Computed values

formula, space group, system, functional, remark, result
orthorhombic Pb4SSe3, Imm2, "neutral vacancy on the selenium sublattice (site 1 of 2), 32-atom cell, from the pure elements", LDA, doubtful: it includes the strain energy of another functional's geometry, formation energy 2.37 eV
tetragonal In3AuTi4 (110), P4/mmm, 10.4 Å film, r²SCAN, -, calculated band-gap energy 0.00 eV
monoclinic BaSbAs (010), P2_1/m, 8.5 Å film, HSE06, doubtful, vacuum work function 3.45 eV
Ir4Co, R-3m, "(10-11) surface, 9.3 Å film", GGA-PBEsol, -, magnetic moment 0.32 μB/atom
In2Cs2As2S, -, "thin film exposing the (110) face, about 12 Å thick (on the ordered crystal's own axes), with Tl for the outermost Cs", HSE06, -, calculated min. direct gap 1.978 eV
monoclinic Sn2NbZrS8, Pm, "bismuth-on-tin substitution (site 2 of 2), 1 in 8", r2SCAN+D3(BJ), -, substitution energy 0.40 eV
hexagonal CuNi4La, P-6m2, -, r²SCAN, -, lattice parameter a 5.002 Å; cell length c 3.935 Å
orthorhombic In2Au3Sb (010), Cmcm, 7.4 Å film, HSEsol, doubtful: it includes the strain energy of another functional's geometry, surface energy 0.73 J m-2
orthorhombic Mo2WTa (010), Immm, 9.0 Å film, GGA-PBEsol, -, vacuum work function 4.73 eV
Si-III, -, "substitutional cobalt, 1 in 64", r2SCAN+rVV10, doubtful, substitution energy 1.04 eV
tetragonal MnMgCs2Cl6, I4/mmm, -, evGW@r2SCAN, -, calculated largest gap near E_F 6.514 eV; calculated electronic gap between occupied and empty levels 6.514 eV
triclinic CeCs2I3Br3, P1, -, SOGGA, -, mixing enthalpy with respect to P-3m1 Cs2CeBr6 and P-3m1 Cs2CeI6 5.295 meV atom⁻¹
orthorhombic CoZrGe (010), Pnma, 7.8 Å film, HSE06, doubtful: it includes the strain energy of another functional's geometry, surface energy 2.36 J m-2
Ca4IrO6, R-3c, "In substituting for Ir, 1 in 4", r²SCAN, -, lattice parameter a 9.406 Å; cell length c 11.17 Å; average distance from the impurity site to the 6 nearest atoms 2.162 Å; ΔV_atom/V_atom 2.136 %
cubic PdPtHfMg (110), F-43m, 4.6 Å film, GGA-PBEsol, -, N(E) within ~0.2 eV of E_F 0.695 states/eV per atom
monoclinic Bi4STe4Se, Cm, -, PET-MAD-S 1.6+D3(BJ) (machine-learned potential), -, volume 32.3 Å3/atom
monoclinic Ni8Sc3Mg, Cm, "copper-on-nickel substitution (site 1 of 4), 1 in 24", r²SCAN, -, lattice parameter a 8.367 Å; b-axis lattice constant 4.831 Å; cell length c 8.355 Å; average distance from the impurity site to the 6 nearest atoms 2.429 Å; ΔV_atom/V_atom 0.373 %
monoclinic CuYBaSe3 (010), P2_1/m, 8.2 Å film, vdW-DF-C09, -, calculated band-gap energy 1.74 eV
triclinic SnCoCu4SiS7, P1, -, HSE06, not the ground state, magnetic moment 0.21 μB/atom
Pb4SnS4Se, C2/m, "neutral Sn-on-Pb antisite (next to 6 S), 30-atom cell, from the pure elements", SCAN+rVV10, doubtful: it includes the strain energy of another functional's geometry, formation energy 0.29 eV
tetragonal Ti2HfSi2, P4/mbm, "neutral vacancy on the titanium sublattice, 30-atom cell", r²SCAN, -, N(E) within ~0.4 eV of E_F 0.686 states/eV per atom
RuIr2NiAl4, P4mm, "Cu substituting for Ir (14-fold site), 1 in 8", GGA-PBEsol, -, N(E) within ~0.4 eV of E_F 0.323 states/eV per atom
tetragonal Ni2La3N3P2 (100), I4/mmm, 7.5 Å film, r2SCAN+rVV10, -, N(E) within ~0.2 eV of E_F 0.495 states/eV per atom
cubic ZnTe, F-43m, "vanadium-on-zinc substitution, 1 in 16", r²SCAN, -, lattice parameter a 6.128 Å; average distance from the impurity site to the 4 nearest atoms 2.711 Å; ΔV_atom/V_atom 0.682 %
rhombohedral ReSc6O12 (11-20), R-3, 9.2 Å film, HSE06, -, magnetic moment 0.05 μB/atom
orthorhombic NiCoWTi, Pmmm, -, GGA-PBEsol, -, volume 12.7 Å3/atom
orthorhombic ReW3S4Se4, Pmm2, "neutral selenium-on-tungsten antisite defect (site 1 of 3), 24-atom cell", r²SCAN, -, N(E) within ~0.4 eV of E_F 0.375 states/eV per atom; spin polarization P close to the Fermi level 3.34 %; total spin moment m_s of the cell 0.535 μ_B; largest local magnetic moment (spin contribution) 0.254 μ_B
tetragonal AlPt2Ti (110), P4/mmm, 6.0 Å film, r2SCAN+SOC, -, vacuum work function 4.56 eV
MnNi2Al3, P4/mmm, "Tl substituting for Al (13-fold site), 1 in 12", r²SCAN, -, N(E) within ~0.4 eV of E_F 0.442 states/eV per atom; spin polarization P close to the Fermi level -2.31 %; total spin moment m_s of the cell 12.3 μ_B; largest local magnetic moment (spin contribution) 3.338 μ_B
hexagonal SnSSe, P6_3mc, "atomically thin sheet, 1 layer", LAK, doubtful, electron affinity (EA) 5.20 eV
cubic IrFeRuSi (110), F-43m, 6.2 Å film, GGA-PBEsol, -, calculated band-gap energy 0.00 eV
Ti10TaNbSb4, I-42m, -, LDA, doubtful: it includes the strain energy of another functional's geometry, mixing enthalpy with respect to P-4m2 Ti5TaSb2 and P-4m2 Ti5NbSb2 -0.364 meV atom⁻¹